We ran ωB97X-D3(BJ) on the reactant complex of the gas-phase oxygen transfer CuCl + N2O → CuOCl + N2 (spin singlet) and found that its N-O distance (bond that the reaction breaks) is 1.17 Å, its N-O Mayer bond order (bond that the reaction breaks) is 1.88, its Cu-O distance (bond that the reaction forms) is 4.16 Å and its Cu-O Mayer bond order (bond that the reaction forms) is 0.02.
We ran HSE06 on LuPtAs [P63/mmc] (r2SCAN lattice parameters and atomic positions) and found that its mean Fermi velocity is 7.92 ×10⁵ m/s.
We ran LDA on PBEsol geometries on randomly placed W vacancies in tungsten carbide (WC) [P-6m2] (2.9 defects per 100 lattice sites, i.e. 6% of the W sublattice) and found that its density of states at the Fermi level is 0.25 states/(eV atom).
We ran rev-vdW-DF2 on the reaction Ru(cymene)(chd)* → Ru(cyclo[C(C(CH3)2)CHCHC(CH3)CHCH])(chd)* + H* on Ru(0001) precovered with 3.8 NH per nm² (1.59 nm² cell, chd: 1,3-cyclohexadiene, cymene: p-cymene) (remark: this method missed its lab check on clean surfaces' barriers; the barrier may be too high, as the path starts above the reactants' lowest state) and found that its activation barrier from the adsorbed reactant is 0.55 eV.
We ran r²SCAN+rVV10 on the reaction O-WCl4* + AlHMe2 → O-WHCl3* + AlMe2Cl (ligand swap with a co-reactant; following O-H* + WCl5 → O-WCl4* + HCl; the grafted W is bonded to one O and one OH of the surface) on α-cristobalite SiO2(101) surface with a single-silanol density of 4.9 nm⁻² (in-plane supercell area 1.63 nm²) and found that its Bader charge of the reacting W atom at the transition state is 2.31 e, its Bader charge of the reacting Cl atom at the transition state is -0.56 e, its Bader charge of the reacting Al atom at the transition state is 2.37 e and its Bader charge of the reacting H atom at the transition state is -0.44 e.
We ran rev-vdW-DF2 on the cyclic surface species cyclo[C(CH2CH3)(SiI2)CHCHCHCH] on the mixed nickel/silicon-terminated NiSi(111) face and found that its net Bader charge on the adsorbate is -2.16 e, its work function change on adsorption (one adsorbate per 1.54 nm²) is -0.47 eV and its highest harmonic wavenumber of the adsorbate is 3014 cm-1.
When a Zn atom (bonded to 4 O; 3.71 Å from the defect) at an O vacancy (charge 0; the missing O was bonded to 1 In, 1 Ga and 1 Zn; nearest metals In at 1.4 Å, Ga at 1.6 Å, Zn at 2.3 Å, Zn at 2.8 Å and Zn at 3.0 Å) in amorphous InGaZnO4 is calculated with LAK on r²SCAN geometries (remark: such values missed their lab check; a learned potential made the glass), the quadrupole coupling C_Q of ⁶⁷Zn is 14.6 MHz.
We ran r²SCAN ΔSCF on N_i in 4H-silicon carbide (4H polytype, charge -1, atom: C with 1 N at 1.43 Å and 3 Si at 1.84 Å, 1.4 Å from the defect) (remark: such values missed their lab check) and found that its core-level C 1s binding-energy shift (relative to the same site in the perfect crystal) is -0.27 eV, its core-level C 1s binding-energy shift (relative to the mean over C's sites in the perfect crystal) is -0.24 eV, its initial-state part of the C 1s shift (relative to the same site in the perfect crystal) is -0.39 eV and its final-state (screening) part of the C 1s shift (relative to the same site in the perfect crystal) is 0.12 eV.
When a free-standing (11-20) film of 10 cation layers cut from wurtzite (P63mc) AlN (with 3 H2O taken up on each face per 27 Å² cell) is calculated with PBEsol on r²SCAN+rVV10 geometries (remark: not checked against measurements), the energy relative to the bulk wurtzite (P63mc) phase and free H2O at 0 K is -360.9 meV per cation.
When CH3CH2CH3 adsorbed on Ir(111) is calculated with rev-vdW-DF2 (remark: this method missed its lab check), the adsorption energy (negative if bound) is -0.42 eV and the formation energy (against CH4(g) and H2(g)) is 0.91 eV.
We ran ωB97M-V//PBE0-D3(BJ) on the gas-phase reaction MoO2I → MoOI + O (remark: not checked against measurements) and found that its reaction enthalpy at 298 K is 588.1 kJ/mol.
We ran r²SCAN+rVV10 on the reaction SiMe2(NMe2)2 → C6H17N2Si* + H* (by C-H scission; SiMe2(NMe2)2 = bis(dimethylamino)dimethylsilane) on pristine C54-TiSi2(001) (in-plane cell area 1.57 nm²) (remark: the slab has a lower form) and found that its C-H distance at the transition state (a bond that the reaction breaks) is 1.58 Å and its lower bound on the transition state's imaginary frequency is 1066 cm-1.
We ran HSE06 on (Mg, Zr)-codoped w-Al0.75Sc0.25N with Mg on 2.08% and Zr on 2.08% of cation sites (0 GPa, Al34Sc12ZrMgN48 quasirandom supercell, single configuration, one polar domain) (remark: the same calculation in r2SCAN+rVV10 missed its lab check) and found that its piezoelectric constant d33 is 15.9 pm/V, its piezoelectric constant d31 is -5.9 pm/V, its piezoelectric constant d15 is -2.6 pm/V and its piezoelectric constant d33,f of a clamped film (along c) is 9.54 pm/V.
We ran LDA on rescaled PBEsol geometries on a (210) slab of nickel monoaluminide (NiAl) [Pm-3m] (unreconstructed, vicinal to (110), second most stable step-edge termination (PBEsol, mid-range chemical potentials), lowest-coordinated atom 8-fold Ni, deficit of 0.5 Al atoms per period relative to bulk plus terraces) (remark: not checked against measurements) and found that its surface energy (chemical potentials midway between the pure elements' limits) is 2.7 J/m2.
We ran ωB97M-V//PBE0-D3(BJ) on the gas-phase reaction SrEt2 → SrHEt + C2H4 (remark: not checked against measurements; the saddle lies below the separated products) and found that its activation enthalpy at 298 K (one step) is 76.0 kJ/mol, its Gibbs energy of activation at 298 K and 1 bar (one step) is 79 kJ/mol, its Gibbs energy of activation at 500 K and 1 bar (one step) is 80 kJ/mol and its Gibbs energy of activation at 700 K and 1 bar (one step) is 81 kJ/mol.
When a free-standing rutile (P42/mnm) SnO2(100) slab with 6 cation layers (2×1 cell, with 1 × (O replaced by 2 Cl) on each face per 30 Å² cell) is calculated with one-shot HSE06 on r²SCAN+rVV10 orbitals and geometries (remark: not checked against measurements; a one-shot gap may be too wide; the k-mesh can miss a band edge), the electron affinity (mean of both faces) is 6.37 eV and the theoretical band gap (counting any surface states) is 2.2 eV.